Calculated properties

wurtzite GaN co-doped with Ca (25% of cation sites) and Sn (25% of cation sites), cell and ions relaxed to zero stress, single Ga24Ca12Sn12N48 SQS cell | r²SCAN+rVV10 (remark: not checked against measurements; the gap is narrow, which makes responses unsure) | electromechanical coupling coefficient k_t² 6.1 %
wurtzite Al0.67Sc0.33N co-doped with Zn (8.33% of cation sites) and Si (8.33% of cation sites), cell and ions relaxed to zero stress, single Al24Sc16Si4Zn4N48 SQS cell | r²SCAN+rVV10 (remark: this method missed its lab check) | electromechanical coupling coefficient k_t² 19.9 %